Simulation summary

Crystal	System	Functional	Clamped static relative permittivity perpendicular to the c axis	εzz (static, z ∥ c) at constant strain
wurtzite AlN with Be on 12.5% of the cation sites and Sn on 12.5% of the cation sites	stress-free, one quasi-random Al36Be6Sn6N48 cell	r²SCAN+rVV10	9.09	10.69
Ca-Ti co-doped wurtzite Al0.67Sc0.33N with 4.17% Ca and 4.17% Ti on the cation sites	cell and ions relaxed to zero stress, single Al28Sc16Ti2Ca2N48 SQS cell	r²SCAN+rVV10	9.94	13.72